vdW-DF3-opt1 run on sodium lithium arsenide Na2LiAs (space group #194) finished: ΔE_f = -0.6 eV/atom
RPA@r2SCAN run on TlHSe (space group Pm) (remark: doubtful: it includes the strain energy of another functional's geometry) finished: ΔE_f = -0.2 eV/atom
MACE-MPA-0+D3(BJ) (machine-learned potential) run on ordered BeCd0.5Hg0.5Te2 (space group #82) finished: ΔE_f = -0.2 eV/atom
GGA-PBEsol run on Pt-Ga-Sn compound Pt10GaSn (space group #2) finished: ΔE_f = -0.2 eV/atom
r²SCAN run on ZrPtS3Te (space group #156) (remark: doubtful: it includes the strain energy of another functional's geometry) finished: ΔE_f = -1.1 eV/atom
GGA-PBEsol run on MgYPt2 (space group P4/mmm) finished: ΔE_f = -1.0 eV/atom
PET-OMAD-S (machine-learned potential) run on Sr-Y-Pt-Ga compound SrYPtGa (space group #38) finished: ΔE_f = -0.7 eV/atom
GGA-PBEsol run on beryllium mercury sulfide BeHgS2 (space group #122) finished: ΔE_f = -0.6 eV/atom
GGA-PBEsol run on NbWSiC3 (space group #156) finished: ΔE_f = 0.2 eV/atom
PET-OMat-S (machine-learned potential) run on ordered In0.5Ga0.25Al0.25P (space group #6) finished: ΔE_f = -0.3 eV/atom
WC run on VTiSi (space group P4/nmm) finished: ΔE_f = -0.4 eV/atom
HSE06 run on Ga4Al2P3As3 (space group #115) (remark: doubtful: it includes the strain energy of another functional's geometry) finished: ΔE_f = -0.5 eV/atom
vdW-DF-cx run on ordered Mg0.25Cd0.5Zn0.25Se (space group #25) finished: ΔE_f = -0.7 eV/atom
r2SCAN+D3(BJ) run on CaTl2O2 (space group R-3m) finished: ΔE_f = -1.8 eV/atom
r²SCAN run on lutetium scandium oxide LuSc3O6 (space group #146) finished: ΔE_f = -3.8 eV/atom
r2SCAN+SOC run on V4NbSi4 (space group I4/m) finished: ΔE_f = -0.1 eV/atom
GGA-PBEsol run on YScCu2O2Te2 (space group #99) finished: ΔE_f = -1.8 eV/atom
r²SCAN run on Hg3Zn3Se3STe2 (space group Cm) finished: ΔE_f = -0.5 eV/atom
LDA run on SnSe (space group P63mc) (remark: doubtful: it includes the strain energy of another functional's geometry) finished: ΔE_f = -0.4 eV/atom; vs lab value: SnSe (Pnma): formation enthalpy -91 kJ/mol, or -0.472 eV/atom
GGA-PBEsol run on CuPbAsO4 (space group P-1) finished: ΔE_f = -1.1 eV/atom
PBEsol+D3(BJ) run on sodium silver sulfide NaAgS (space group #67) (remark: doubtful: it relaxed to a cell whose proportions differ from the given one's by over 8%) finished: ΔE_f = -0.6 eV/atom
r2SCAN+SOC run on HfZr2Al (space group I4/mmm) finished: ΔE_f = -0.3 eV/atom
LDA run on LiSr2NS (space group P4/mmm) finished: ΔE_f = -1.3 eV/atom
RPA@r2SCAN run on ordered Sc0.5Al0.5BN2 (space group #6) finished: ΔE_f = -1.1 eV/atom